Calculated properties

low-density a-InGaZnO4 (ρ = 5.53 g/cm³), O atom (bonded to 1 In and 2 Ga; 2.76 Å from the defect) (the lower in coupling of 2 such) at an O vacancy holding two H (charge +2; as one H on metal and a hydroxyl; the missing O was bonded to 2 In, 1 Ga and 1 Zn; nearest metals Ga at 1.7 Å, Zn at 2.0 Å, In at 2.6 Å, In at 2.9 Å and Ga at 3.1 Å) by LAK on r2SCAN geometries (remark: such values missed their lab check; a learned potential made the glass) → ¹⁷O QCC (C_Q) 5.13 MHz